Computed values

Calculations on RuRe₃V₃Si (R3m) with r²SCAN yield a mass density of 12.98 g/cm^3, a formation energy with respect to competing phases of 14 meV/atom, a cohesion energy of 6.43 eV atom⁻¹ and a density of states at the Fermi level of 0.30 per eV per atom.
With r2SCAN+D4, we obtain for Si₂I₃Br₂ (P1̄) a mass density of 3.60 g/cm^3.
Calculations on CeAlF6 (R-3) with r2SCAN+U yield a mass density of 3.98 g/cm^3 and a formation energy with respect to competing phases of 64 meV/atom.
Calculations on RuB₃ (P6̄m2) with PBEsol yield a mass density of 6.82 g/cm^3 and a density of states at the Fermi level of 0.55 per eV per atom.
With r²SCAN, we obtain for V₃Ta₄ (P6/mmm) a mass density of 12.87 g/cm^3, a formation energy with respect to competing phases of 44 meV/atom, a cohesion energy of 6.59 eV atom⁻¹ and a density of states at the Fermi level of 1.01 per eV per atom.
With PBE, we obtain for Cu2SiSe3 (Cc) a mass density of 5.09 g/cm^3, a formation energy with respect to competing phases of 21 meV/atom and a cohesion energy of 3.53 eV atom⁻¹. As measured, it has a density of 5.237 g/cm³ (β, monoclinic, X-ray density).
With r2SCAN+U, we obtain for NiMn2F6 (C2/c) a mass density of 4.48 g/cm^3.
Calculations on K₄OCl₂ (I4/mmm) with r²SCAN yield a mass density of 1.97 g/cm^3, a formation energy with respect to competing phases of 26 meV/atom and a cohesion energy of 3.02 eV atom⁻¹.
With r2SCAN+U, we obtain for CoAgF₃ (P2₁/m) a mass density of 5.99 g/cm^3 and a formation energy with respect to competing phases of 5 meV/atom.
Calculations on VTaCu₆S₈ (P4̄m2) with r²SCAN yield a mass density of 4.50 g/cm^3, a formation energy with respect to competing phases of 0 meV/atom and a cohesion energy of 4.45 eV atom⁻¹.
With r²SCAN, we obtain for Tl₃Pd₂NiY₃ (P6̄) a mass density of 9.84 g/cm^3, a cohesion energy of 4.10 eV atom⁻¹ and a density of states at the Fermi level of 0.652 per eV per atom.
Calculations on InCrB₂O₆ (R3̄) with r2SCAN+U yield a mass density of 4.94 g/cm^3 and a formation energy with respect to competing phases of -1 meV/atom.
Calculations on Ba3In2W2O12 (P-4m2) with r²SCAN yield a mass density of 7.31 g/cm^3, a formation energy with respect to competing phases of 52 meV/atom and a cohesion energy of 5.79 eV atom⁻¹.
With r²SCAN, we obtain for Rh₂CoMn (Fm3̄m) a mass density of 9.91 g/cm^3, a formation energy with respect to competing phases of 60 meV/atom, a cohesion energy of 4.87 eV atom⁻¹ and a density of states at the Fermi level of 0.88 per eV per atom.
Calculations on cubic antiperovskite ZnNi₃N with PBE yield a mass density of 7.95 g/cm^3, a formation energy with respect to competing phases of -33 meV/atom, a cohesion energy of 4.27 eV atom⁻¹ and a density of states at the Fermi level of 0.58 per eV per atom.
Calculations on AlSi₂P₅ (Pmmn) with r²SCAN yield a mass density of 2.46 g/cm^3, a formation energy with respect to competing phases of 91 meV/atom and a cohesion energy of 3.95 eV atom⁻¹.
With r2SCAN+D4, we obtain for mercuric iodide (HgI₂) (R3̄m) a mass density of 4.95 g/cm^3 and a formation energy with respect to competing phases of 152 meV/atom. When HgI2 (α, tetragonal, red, P42/nmc) is measured, the density is 6.36 g/cm³ (293 K).
With r2SCAN+rVV10, we obtain for Mo₅Cs₃S₁₀Cl₃ (P2₁) a mass density of 3.83 g/cm^3, a formation energy with respect to competing phases of 63 meV/atom and a cohesion energy of 4.51 eV atom⁻¹.
With PBE, we obtain for Hf₂CrO₅ (C2/m) a mass density of 7.28 g/cm^3, a formation energy with respect to competing phases of 166 meV/atom and a cohesion energy of 6.91 eV atom⁻¹.
Calculations on SnMg (P4/mmm) with r²SCAN yield a mass density of 5.06 g/cm^3, a formation energy with respect to competing phases of 116 meV/atom, a cohesion energy of 2.57 eV atom⁻¹ and a density of states at the Fermi level of 0.38 per eV per atom.
Calculations on CdNa₂O₂ (C2) with r²SCAN yield a mass density of 4.45 g/cm^3 and a cohesion energy of 3.09 eV atom⁻¹.
With r2SCAN+rVV10, we obtain for CdBiO₂Br (Cmcm) a mass density of 7.61 g/cm^3, a formation energy with respect to competing phases of 44 meV/atom and a cohesion energy of 3.48 eV atom⁻¹.
Calculations on KPd3Br7 (R3) with r2SCAN+rVV10 yield a mass density of 5.09 g/cm^3, a formation energy with respect to competing phases of 49 meV/atom and a cohesion energy of 2.88 eV atom⁻¹.
With r²SCAN, we obtain for Ga₂Re₂La₂C (C2/m) a mass density of 9.75 g/cm^3, a formation energy with respect to competing phases of 33 meV/atom, a cohesion energy of 5.63 eV atom⁻¹ and a density of states at the Fermi level of 0.32 per eV per atom.
Calculations on BeHf₅Te₂ (I4/mcm) (treated as non-magnetic) with r2SCAN+rVV10 yield a mass density of 12.19 g/cm^3, a cohesion energy of 5.74 eV atom⁻¹ and a density of states at the Fermi level of 0.466 per eV per atom.
Calculations on AgRuF4 (P21/c) with r²SCAN yield a mass density of 5.69 g/cm^3 and a cohesion energy of 3.75 eV atom⁻¹.
With PBE, we obtain for Y6FeSb2 (P-62m) a mass density of 5.65 g/cm^3, a formation energy with respect to competing phases of 9 meV/atom, a cohesion energy of 4.51 eV atom⁻¹ and a density of states at the Fermi level of 0.88 per eV per atom.
With r2SCAN+rVV10, we obtain for MgLi₂SiSe₄ (P4̄2c) a mass density of 3.42 g/cm^3 and a cohesion energy of 3.67 eV atom⁻¹.
Calculations on NiCu₆S₇ (P3m1) with r²SCAN yield a mass density of 4.67 g/cm^3, a formation energy with respect to competing phases of 28 meV/atom, a cohesion energy of 3.77 eV atom⁻¹ and a density of states at the Fermi level of 0.63 per eV per atom.
With r2SCAN+rVV10, we obtain for Ir₂BaSb₂ (I4/mmm) a mass density of 10.36 g/cm^3, a formation energy with respect to competing phases of 81 meV/atom, a cohesion energy of 5.15 eV atom⁻¹ and a density of states at the Fermi level of 0.54 per eV per atom.
Calculations on NaAlTe2 (Pna21) with r2SCAN+rVV10 yield a mass density of 4.02 g/cm^3, a formation energy with respect to competing phases of 18 meV/atom and a cohesion energy of 3.26 eV atom⁻¹.
With r²SCAN, we obtain for PtK₂Sb₂ (Cmcm) a mass density of 5.25 g/cm^3, a formation energy with respect to competing phases of 45 meV/atom, a cohesion energy of 3.04 eV atom⁻¹ and a density of states at the Fermi level of 0.61 per eV per atom.